Computed values

Crystal & System & Method & Remark & Ligand uptake energy (negative = exothermic) [eV] \\
\hline
ZrF$_4$ (amorphous) & reaction ZrH* + F* + H2(g) → ZrH2* + HF(g) at a top Zr atom (originally bonded to 6 F), 1.39 nm² surface cell & r2SCAN+rVV10 & not checked against measurements; one site of one small amorphous model & 2.10 \\
ScF$_3$(100), fivefold site & reaction Sc(NH2)2* + F* + NH3(g) → Sc(NH2)3* + HF(g) at a top Sc atom (originally bonded to 5 F), 1.62 nm² surface cell & ωB97M-V//r2SCAN+rVV10 & not checked against measurements; a state may be metastable; includes a rearrangement of the surface & 1.50 \\
GaF3(01-12) with one added GaF3 unit & reaction Ga(OCH3)* + F* + Si(CH3)3(OCH3)(g) → Ga(OCH3)2* + SiF(CH3)3(g) at the added Ga atom (originally bonded to 6 F), 2.01 nm² cell & HSE06-D3(BJ)//r2SCAN+rVV10 & not checked against measurements; a state may be metastable & -0.73 \\
fluorinated bixbyite In$_2$O$_3$(111), F areal density 3.4 × 10¹⁴ cm⁻² & reaction In* + N2H4(g) → In(N2H4)* at a top In atom (originally bonded to 3 O and 3 F), 1.78 nm² surface cell & r2SCAN+rVV10 & not checked against measurements; a state may be metastable & -1.00 \\
α-AlF$_3$ (11$\bar{2}$0) surface & reaction Al* + F* + HCOOH(g) → Al(HCOO)* + HF(g) at a top Al atom (originally bonded to 5 F), 1.39 nm² surface cell & RPBE//r2SCAN+rVV10 & not checked against measurements & -0.34 \\
HfF4(100) with one added HfF4 unit & reaction Hf(OCH3)2* + F* + Si(CH3)3(OCH3)(g) → Hf(OCH3)3* + SiF(CH3)3(g) at the added Hf atom (originally bonded to 6 F), 1.52 nm² cell & r2SCAN+rVV10 & not checked against measurements & -0.36 \\